DFT results

| compound | space group | method | plasma frequency [eV] | r.m.s. Fermi speed [×10⁵ m/s] | product of electrical resistivity ρ and carrier mean free path λ [×10⁻¹⁶ Ω m²] | minimum unscreened plasma frequency [eV] | maximum plasma frequency [eV] | ρ × λ (best axis) [×10⁻¹⁶ Ω m²] |
|---|---|---|---|---|---|---|---|---|
| Nb$_4$SnC$_2$Se | P-6m2 | r²SCAN | 4.81 | 5.98 | 14.2 | 3.41 | 5.37 | 11.1 |